Ti₂WCu (space group P4/mmm) by EAM (force field) (remark: doubtful: it relaxed to a cell whose proportions differ from the given one's by over 8%) => G_VRH 65.68 GPa, modulus of elasticity (Hill average) 173.2 GPa, C11 220.4 GPa, C12 128.0 GPa, C13 134.2 GPa, C33 199.3 GPa
PbCdBr₂I₂ (space group C2/m), [010], [001] shear strain component = +1.12% by HSE06+D3 (remark: without LO-TO splitting) => maximum zone-center phonon frequency (no LO-TO splitting) 134 1/cm
Ag₂LiGaF₆ (space group Fm3̄m) by r2SCAN => crystallographic density Dx 5.845 g/cc, mean nearest-neighbor separation 2.065 Å, lattice parameter a 7.730 Å, average distance from the Ag site to its 12 nearest neighbors 2.733 Å
ZrTiPt2Si2 (space group P-4m2) by PBEsol => Debye temperature ΘD from the average sound velocity 354.2 K
Cd₅Se₃Te₂ (space group R3m) by HSE06 => E_form -0.68 eV atom⁻¹
Ag2Cu2TiS4 (space group I-42m) by PBE0 => C33 81.01 GPa, C44 17.83 GPa, Poisson's ratio (Voigt–Reuss–Hill average) 0.321, aggregate compressional wave velocity VP 4.274 km/s, polycrystalline shear wave velocity 2.193 km/s, Debye temperature ΘD from the average sound velocity 268.1 K
Sn₆S₃TeSe₂ (space group Cm) by PET-MAD-S 1.6 (machine-learned potential) => E_form -0.39 eV atom⁻¹
BeAl₂SiN₄ (space group I4̄2m) by PET-OMat-S (machine-learned potential) => C44 191.2 GPa, Poisson's ratio (Voigt–Reuss–Hill average) 0.218, aggregate compressional wave velocity VP 11.10 km/s, polycrystalline shear wave velocity 6.663 km/s, Debye temperature ΘD from the average sound velocity 1033 K
LaTeF (space group P63/mmc) by r2SCAN => lattice parameter a 4.307 Å, c-axis length 9.067 Å, crystallographic density Dx 6.509 g/cc, mean nearest-neighbor separation 2.779 Å, min. NN distance for La 2.487 Å
CaNb2O6 (space group C2/m) by PBEsol => G_VRH 49.87 GPa, modulus of elasticity (Hill average) 128.4 GPa, highest Γ-point phonon frequency of the simulation cell 850.5 1/cm, Poisson's ratio (Voigt–Reuss–Hill average) 0.287, aggregate compressional wave velocity VP 6.193 km/s, polycrystalline shear wave velocity 3.384 km/s
Ni₄TeS₃ (space group Pm), under uniaxial strain of +0.75% in the [100] direction by HSE06 => density of states within about 0.2 eV of the Fermi energy 0.493 states/eV per atom
Au₅Al₃ (space group Cmmm) by HSE06 => E_form -0.27 eV atom⁻¹